DFT results

crystal & space group & case & method & remark & result \\
\hline
SbI$_3$Cl$_3$F$_5$ & P1 & - & SevenNet-l3i5 (machine-learned potential) & doubtful: it includes the strain energy of another functional's geometry & formation energy per atom -1.17 eV atom⁻¹ \\
K$_4$ZnP$_2$ & R-3m & (11-20)-oriented surface, 14.2 Å film & PW91 & - & ionisation energy 2.79 eV \\
HfNCl & Pmmn & V$_\text{Cl}$ (q = 0), 24-atom cell, from the pure elements & MACE-MPA-0+D3(BJ) (machine-learned potential) & - & E$_f$ 3.54 eV \\
RuIrCo & P3m1 & - & MACE-MPA-0 (machine-learned potential) & - & VRH shear modulus G 167.7 GPa; Young's modulus (Voigt–Reuss–Hill average) 421.1 GPa; C$_{11}$ 583.6 GPa; C$_{12}$ 199.2 GPa; C$_{13}$ 137.1 GPa; C$_{33}$ 488.3 GPa \\
TlGaSeTe & P3m1 & freestanding sheet, 2 layers & r2SCAN+rVV10 & doubtful & conduction band minimum below the vacuum level 5.05 eV \\
Na$_4$Li$_2$ZnGa$_2$ & Cm & - & DFT (PBEsol) & doubtful: the cell and its end members may not have kept one structure & ΔE$_{mix}$ vs. C2/m Na$_6$ZnGa$_2$ and C2/m Li$_6$ZnGa$_2$ 38.30 meV atom⁻¹ \\
In$_8$SbPAs$_6$ & Cm & - & PET-MAD-S 1.6 (machine-learned potential) & - & atomic volume 28.8 Å³/atom \\
AuBr & P4$_2$/ncm & freestanding sheet, 3 layers & PBEsol+D3(BJ) & - & computed direct gap E$_g$,dir 1.591 eV \\
Co$_2$NiSi$_6$ & Immm & (100)-oriented surface, 7.5 Å film & PET-MAD-S 1.6 (machine-learned potential) & - & surface energy per unit area 1.75 J/m2 \\
BiSbTe$_3$ & C2/m & freestanding sheet, 2 layers & PBE+D3(BJ) & - & ionisation energy 4.81 eV \\
Ba$_3$Sr$_3$PbSnO$_2$ & P-4m2 & - & SevenNet-0+D3(BJ) (machine-learned potential) & - & VRH shear modulus G 18.91 GPa; Young's modulus (Voigt–Reuss–Hill average) 49.52 GPa; maximum zone-centre phonon frequency ω$_{max}$ of the modelled cell 311.0 cm⁻¹; ΔE$_{mix}$ vs. P4/mmm Sr$_6$PbSnO$_2$ and P4/mmm Ba$_6$PbSnO$_2$ 12.10 meV atom⁻¹; polycrystalline Poisson's ratio ν (Hill average) 0.309; aggregate compressional wave velocity V$_P$ 3.474 km/s \\
TiWTaC$_3$ & I4mm & Zr$_\text{Ta}$, 1 in 5 & DFT (PBE) & - & substitutional energy -0.33 eV \\
WMoSe$_4$ & Pmmn & freestanding sheet, 2 layers & optB88-vdW & - & ionisation energy 5.19 eV \\
InGaAs$_2$ & P3m1 & (11-20)-oriented surface, 8.3 Å film & DFT (PBEsol) & - & conduction band minimum below the vacuum level 3.92 eV \\
TaN & P-62m & (10-10) surface, 6.0 Å film & DFT (PBEsol) & - & surface energy per unit area 3.69 J/m2 \\
Ti$_4$N$_4$SO & Cm & - & DFT (PBEsol) & doubtful: it includes the strain energy of another functional's geometry & ΔE$_{mix}$ vs. Cmc21 Ti$_2$N$_2$O and Cmc21 Ti$_2$N$_2$S 2.703 meV atom⁻¹ \\